Calculations on SOBr2 in P2_1/m, #11 with r2SCAN+D3(BJ)-ATM yield a formation energy of -0.60 eV per atom. Calculations on solid hydrogen peroxide (HO) (external pressure of 2 GPa) with GLLB-SC yield a calculated direct band gap of 8.061 eV. With r²SCAN, we obtain for MoNb3S8 in R3m, #160 a mean density of states in a window of roughly ±0.4 eV centred on EF of 0.593 states/eV per atom. With HSE, we obtain for Hf5Zn in P-62m a formation energy of 0.03 eV per atom. With HSE, we obtain for Na2SrSiS3Se in Cm, #8 a volume of 23.4 A^3/atom. Calculations on ZnCu2GeTe2S2 in Fmm2, #42 with HSE (remark: doubtful) yield a calculated band gap of 0.66 eV. Calculations on Sb2SO6 in C2/c (-0.75% biaxial strain in the (010) plane) with PBE0-1/3 yield a calculated direct band gap of 5.872 eV. Calculations on MnFe2Si in Fm-3m (+3.6% shear strain between [110] and [001]) with r2SCAN+SOC yield a mean density of states in a window of roughly ±0.2 eV centred on EF of 0.916 states/eV per atom, a largest single-site spin moment (m_max) of 2.882 μ_B and a magnitude of the largest atomic orbital magnetic moment of 0.021 μ_B. Calculations on PbAu3Ba2 in Pmm2, #25 (lattice parameters set to Ba2Au3Ge values) with GGA-PBEsol yield a mean density of states in a window of roughly ±0.2 eV centred on EF of 0.605 states/eV per atom. Calculations on Sn2CdZnP2As2 in C2, #5 with GGA-PBEsol yield a polycrystalline shear modulus in the Voigt-Reuss-Hill approximation of 30.77 GPa, a VRH-averaged elastic modulus E of 79.34 GPa, a highest Gamma-point phonon wavenumber of the calculated cell of 322.3 cm^-1, a mixing energy relative to CdSnPAs and ZnSnPAs in the I212121 structure of 5.461 meV atom⁻¹, a Voigt-Reuss-Hill Poisson ratio ν_VRH of 0.289 and a polycrystalline longitudinal sound velocity of 4.462 km s⁻¹. Calculations on SnAgNi in I4/mmm, #139 with DFT-LDA yield a volume of 16.5 A^3/atom. Calculations on YZr5Al4 in P4/mmm with HSE yield a volume of 20.7 A^3/atom.